Calculated properties

When γ-indium monoselenide in R3m is calculated with LDA, the energy of formation is -0.48 eV/atom. When InSe (R3m) is measured, the formation enthalpy is -118 kJ/mol (rhombohedral, 298 K). When ZrHf2C3 in Immm is calculated with optB88-vdW (remark: doubtful: it includes the strain energy of another functional's geometry), the energy of formation is -1.07 eV/atom.